Computed values

Compound  Case  Functional  Remark  Reaction energy of ligand uptake [eV]
adsorbate-free In2O3(111) (bixbyite)  reaction In(dmae)* + Hdmae(g) → In(dmae)2* + H* (on O) (dmae = 2-dimethylaminoethoxide) at a top In atom (originally bonded to 5 O), lateral cell area of 1.78 nm²  RPBE//r²SCAN+rVV10  not checked against measurements; a state may be metastable  0.55
α-AlF3(01-12) + 1 AlF3  reaction AlH2* + F* + H2(g) → AlH3* + HF(g) at the added Al atom (originally bonded to 5 F), lateral cell area of 1.92 nm²  r²SCAN+rVV10  not checked against measurements; a state may be metastable  2.37
fluorinated m-ZrO2(-111), F areal density 18.0 × 10¹⁴ cm⁻²  reaction Zr(acac)2* + F* + Sn(acac)2(g) → Zr(acac)3* + SnF(acac)(g) at a top Zr atom (originally bonded to already come out onto the surface, 6.4 Å from its site, and has 6 F), with surface reconstruction, 1.33 nm² surface cell  r²SCAN+rVV10  not checked against measurements; crowded by its periodic images; includes a rearrangement of the surface; the surface has many rebuilt forms, and lower ones may exist; the surface is metastable, as it has a lower form  -0.19
β-phase ZrF4(100)  reaction ZrH3* + F* + H2(g) → ZrH4* + HF(g) at a top Zr atom (originally bonded to 6 F), lateral cell area of 1.54 nm²  HSE06-D3(BJ)//r²SCAN+rVV10  not checked against measurements  2.00
surface-fluorinated α-Al2O3(0001), 15.3 F nm⁻²  reaction Al(OH)* + F* + H2O(g) → Al(OH)2* + HF(g) at a top Al atom (originally bonded to 3 O and 3 F), lateral cell area of 1.37 nm²  r²SCAN+rVV10  not checked against measurements  0.32
GaF3(01-12), fivefold site  reaction Ga(hfac)2* + F* + Hhfac(g) → Ga(hfac)3* + HF(g) at a top Ga atom (originally bonded to 5 F), lateral cell area of 2.01 nm²  HSE06-D3(BJ)//r²SCAN+rVV10  not checked against measurements; a state may be metastable; crowded by its periodic images  0.86
glassy HfF4  reaction Hf* + F* + Hacac(g) → Hf(acac)* + HF(g) at a top Hf atom (originally bonded to 6 F), lateral cell area of 1.39 nm²  r²SCAN+rVV10  not checked against measurements; one site of one small amorphous model  -0.92
wurtzite-type ZnO(10-10), clean surface  reaction ZnCl2(PEt3)* + PEt3(g) → ZnCl2(PEt3)2* at a top Zn atom (originally bonded to 3 O), lateral cell area of 1.34 nm²  ωB97M-V//r²SCAN+rVV10  not checked against measurements; a state may be metastable  -1.35
SnF4(001) surface  reaction SnCl* + F* + HCl(g) → SnCl2* + HF(g) at a top Sn atom (originally bonded to 6 F), lateral cell area of 1.65 nm²  rev-vdW-DF2//r²SCAN+rVV10  not checked against measurements; a state may be metastable  0.32
fluorinated m-HfO2(-111), F areal density 18.3 × 10¹⁴ cm⁻²  reaction Hf(dmae)* + F* + Hdmae(g) → Hf(dmae)2* + HF(g) (dmae = 2-dimethylaminoethoxide) at a top Hf atom (originally bonded to already come out onto the surface, 6.3 Å from its site, and has 6 F), with surface reconstruction, 1.31 nm² surface cell  RPBE//r²SCAN+rVV10  not checked against measurements; includes a rearrangement of the surface; the last uptake includes an O atom's return to its site; the surface has many rebuilt forms, and lower ones may exist; the surface is metastable, as it has a lower form  -0.15
bare (010) surface of β-Ga2O3  reaction GaCl3(CO)* + CO(g) → GaCl3(CO)2* at a top Ga atom (originally bonded to 3 O), lateral cell area of 1.37 nm²  r²SCAN+rVV10  not checked against measurements; a state may be metastable; the surface is metastable, as it has a lower form  -0.55
α-cristobalite SiO2(101) with an F coverage of 4.9 nm⁻²  reaction Si* + F* + H2O(g) → Si(OH)* + HF(g) at a top Si atom (originally bonded to 3 O and 1 F), lateral cell area of 1.63 nm²  RPBE//r²SCAN+rVV10  not checked against measurements  0.38
InF3(01-12)  reaction In(C2H5)* + F* + C2H6(g) → In(C2H5)2* + HF(g) at a top In atom (originally bonded to 6 F), 1.17 nm² cell  ωB97M-V//r²SCAN+rVV10  not checked against measurements; a state may be metastable  2.07
(101) facet of anatase TiO2, fluorinated with 10.3 F per nm²  reaction TiCl2* + F* + HCl(g) → TiCl3* + HF(g) at a top Ti atom (originally bonded to 4 O and 2 F), lateral cell area of 1.16 nm²  HSE06-D3(BJ)//r²SCAN+rVV10  not checked against measurements; a state may be metastable  1.54
glassy ZrF4  reaction ZrCl2* + F* + SiCl4(g) → ZrCl3* + SiFCl3(g) at a top Zr atom (originally bonded to 6 F), lateral cell area of 1.39 nm²  ωB97M-V//r²SCAN+rVV10  not checked against measurements; a state may be metastable; one site of one small amorphous model  0.24
glassy AlOF  reaction Al(NMe2)2* + F* + Ga(NMe2)3(g) → Al(NMe2)3* + GaF(NMe2)2(g) at a top Al atom (originally bonded to 4 F and 2 O), with surface reconstruction, 1.39 nm² surface cell  r²SCAN+rVV10  not checked against measurements; a state may be metastable; one site of one small amorphous model  2.38
CuCl2(001) surface  reaction Cu* + CH3CN(g) → Cu(CH3CN)* at a top Cu atom (originally bonded to 4 Cl), lateral cell area of 1.67 nm²  rev-vdW-DF2//r²SCAN+rVV10  not checked against measurements; a lower magnetic state may exist; a state may be metastable; another spin state is close in energy; includes a change of distant moments; its electronic state is in doubt  -0.30
AgCl(100) surface  reaction Ag(NH3)* + NH3(g) → Ag(NH3)2* at a top Ag atom (originally bonded to 4 Cl), lateral cell area of 1.81 nm²  HSE06-D3(BJ)//r²SCAN+rVV10  not checked against measurements; a state is an ion pair, not a neutral adsorbed molecule; a state may be metastable; the whole slab distorted, so it may not be the real surface  -0.62